Simulation summary

We ran PBEsol on copper (Cu) in Fm-3m (remark: doubtful) and found that its ρ_calc is 9.290 g/cm3. Experiment gives Cu (Fm-3m) a density of 8.93 g/cm³ (cubic, 298 K).

We ran PBE on MgCd2O3 in Cmc2_1 and found that its ρ_calc is 5.385 g/cm3, its mean distance to the closest neighbouring atom is 2.069 Å, its unit-cell parameter a is 3.502 Å, its b is 18.51 Å, its cell parameter along the c axis is 5.654 Å and its average distance from the Cd site to its 4 nearest neighbors is 2.229 Å.

We ran PBEsol on TlGaAlSb3 in P3m1 and found that its ρ_calc is 5.876 g/cm3, its mean distance to the closest neighbouring atom is 2.693 Å, its unit-cell parameter a is 4.455 Å, its cell parameter along the c axis is 10.96 Å and its average distance from the Tl site to its 4 nearest neighbors is 2.817 Å.

We ran PBE on ordered MgS0.6Te0.4 in I-4m2 and found that its ρ_calc is 2.900 g/cm3, its mean distance to the closest neighbouring atom is 2.580 Å, its unit-cell parameter a is 4.295 Å, its cell parameter along the c axis is 29.35 Å and its average distance from the Mg site to its 4 nearest neighbors is 2.608 Å.

We ran PBEsol on Ti2P4S in P-6m2 and found that its ρ_calc is 2.831 g/cm3, its mean distance to the closest neighbouring atom is 2.335 Å, its unit-cell parameter a is 4.166 Å, its cell parameter along the c axis is 9.822 Å and its average distance from the S site to its 3 nearest neighbors is 2.405 Å.

We ran PBEsol on MnMoH in P3m1 and found that its ρ_calc is 9.077 g/cm3, its mean distance to the closest neighbouring atom is 1.906 Å, its unit-cell parameter a is 2.716 Å, its cell parameter along the c axis is 4.350 Å and its mean first-shell distance at the Mn site is 1.802 Å.

When germanium monohydride (GeH) in P4_2/mmc is calculated with PBE, the ρ_calc is 4.994 g/cm3, the mean distance to the closest neighbouring atom is 2.092 Å, the unit-cell parameter a is 2.811 Å, the cell parameter along the c axis is 6.197 Å and the average distance from the Ge site to its 4 nearest neighbors is 2.092 Å.

We ran LDA on ordered Al0.5In0.5Sb in Ima2 and found that its ρ_calc is 5.221 g/cm3, its mean distance to the closest neighbouring atom is 2.675 Å, its unit-cell parameter a is 8.850 Å, its b is 8.848 Å and its cell parameter along the c axis is 12.52 Å.